DFT results

When GaCO₃F (P1̄, No. 2) is calculated with r²SCAN+rVV10, the magnetic moment per atom is 0.00 μB/atom. When copper cobalt selenide (Cu₂CoSe₃) (P6₃/mmc, No. 194) is calculated with HSE06+D3, the magnetic moment per atom is 0.00 μB/atom. When rhodium gold antimonide (RhAu₃Sb₂) (Pm, No. 6) is calculated with r²SCAN+rVV10, the magnetic moment per atom is 0.00 μB/atom. We ran HSE06 hybrid DFT on lithium lead sulfide (Li₂Pb₂S₃) (C2/m, No. 12) and found that its magnetic moment per atom is 0.00 μB/atom. We ran r2SCAN meta-GGA on TiSr₂SiO₆ (Fm3̄m, No. 225) and found that its magnetic moment per atom is 0.00 μB/atom. We ran r²SCANh on Be2AlPN4 (I-42m) and found that its magnetic moment per atom is 0.00 μB/atom. We ran r2SCAN meta-GGA on the Ta-Os-Ir compound TaOsIr (I4₁/amd, No. 141) and found that its magnetic moment per atom is 0.00 μB/atom. When lead magnesium oxide (PbMgO₃) (R3c, No. 161) is calculated with r2SCAN meta-GGA, the magnetic moment per atom is 0.00 μB/atom. We ran r2SCAN meta-GGA on the Ho-Ti-Sn compound HoTi₃Sn (P3̄, No. 147) (remark: 4f moments left out; the magnetic order is undecided) and found that its magnetic moment per atom is 0.10 μB/atom. When the Ta-Os-In compound Ta₂Os₃In (P3̄m1, No. 164) is calculated with r2SCAN meta-GGA, the magnetic moment per atom is 0.00 μB/atom. When indium ruthenium oxide (InRuO₄) (P2/c, No. 13) is calculated with r2SCAN meta-GGA, the magnetic moment per atom is 0.00 μB/atom. We ran r²SCAN+U on chromium sulfide (Cr₃S₄) (I4₁/amd, No. 141) and found that its magnetic moment per atom is 1.43 μB/atom.